DFT results

Compound  Method  Remark  Result
R-3 CrBr3(0001) on Pnma SrH2(001)  r2SCAN+rVV10 with HSE06 band edges  -  ΔEv (CrBr3 relative to SrH2) -1.87 eV; ΔEc (CrBr3 relative to SrH2) -3.08 eV
cubic CsCl(110) deposited on cubic Lu2O3(110)  r2SCAN+rVV10 with HSE06 band edges  -  ΔEv (CsCl relative to Lu2O3) -1.35 eV; ΔEc (CsCl relative to Lu2O3) -0.482 eV
orthorhombic Cs2Se3(010) deposited on rock-salt NiO(100)  r2SCAN+rVV10 with HSE06 band edges  -  ΔEv (Cs2Se3 relative to NiO) 0.287 eV; ΔEc (Cs2Se3 relative to NiO) -2.70 eV
antifluorite Na2Te(111) deposited on cubic GaSb(110), fit 3  r2SCAN+rVV10 with HSE06 band edges  -  ΔEv (Na2Te relative to GaSb) -0.121 eV; ΔEc (Na2Te relative to GaSb) 1.98 eV
P-1 In4Sn3O12(01-1) on Cmcm CaPtO3(011)  r2SCAN+rVV10 with HSE06 band edges  -  ΔEv (In4Sn3O12 relative to CaPtO3) -1.62 eV; ΔEc (In4Sn3O12 relative to CaPtO3) -1.95 eV
P63/mmc LiO(10-12) on R3m RbIO3(11-20)  r2SCAN+rVV10 with HSE06 band edges  -  ΔEv (LiO relative to RbIO3) 1.39 eV; ΔEc (LiO relative to RbIO3) 2.16 eV
trigonal SiO2(10-10) deposited on rhombohedral MgPdF6(01-12)  r2SCAN+rVV10 with HSE06 band edges  -  ΔEv (SiO2 relative to MgPdF6) 1.02 eV; ΔEc (SiO2 relative to MgPdF6) 4.65 eV
Fd-3m ZnGa2O4(111) on Pnnm FeAs2(001), fit 2  r2SCAN+rVV10 with HSE06 band edges  -  ΔEv (ZnGa2O4 relative to FeAs2) -3.01 eV; ΔEc (ZnGa2O4 relative to FeAs2) 0.0810 eV
orthorhombic SrZnO2(001) deposited on rhombohedral KDyS2(0001)  r2SCAN+rVV10 with HSE06 band edges  4f levels left out  ΔEv (SrZnO2 relative to KDyS2) -3.11 eV; ΔEc (SrZnO2 relative to KDyS2) -2.42 eV
HfO2(001) (Pbca) deposited on orthorhombic GeAsSe(001)  r2SCAN+rVV10 with HSE06 band edges  -  ΔEv (HfO2 relative to GeAsSe) -1.91 eV; ΔEc (HfO2 relative to GeAsSe) 1.82 eV
R-3m SnSb2Te4(0001) on Fm-3m ThO2(111)  r2SCAN+rVV10 with HSE06 band edges  -  ΔEv (SnSb2Te4 relative to ThO2) 2.11 eV; ΔEc (SnSb2Te4 relative to ThO2) -3.70 eV
rhombohedral NaNO3(0001) deposited on cubic Si(111)  r2SCAN+rVV10 with HSE06 band edges  -  ΔEv (NaNO3 relative to Si) -3.24 eV; ΔEc (NaNO3 relative to Si) 0.774 eV